DFT results

Within DFT (PBEsol), Fe4ZnGa [C2/m] is found to have a polycrystalline longitudinal sound velocity of 5.632 km/s, a transverse sound velocity v_t of the polycrystalline aggregate of 2.783 km/s and a Debye temperature Θ_D from the average sound velocity of 409.6 K.

Within r2SCAN meta-GGA, I incorporated on the Te sublattice (5-fold site) in Sc4Te4Se [C2/m] (1 in every 12 substituted) is found to have an electronic DOS in a window of about ±0.4 eV centered on the Fermi energy of 0.475 states/eV per atom.

Within DFT (PBEsol), the (100) BaAg2InSe4 surface [I-42m] (slab thickness = 3.6 Å) is found to have a work function Φ of 5.81 eV.

PtB [Fmmm] was studied in MVS, where its theoretical VBM–CBM gap equals 0.00 eV.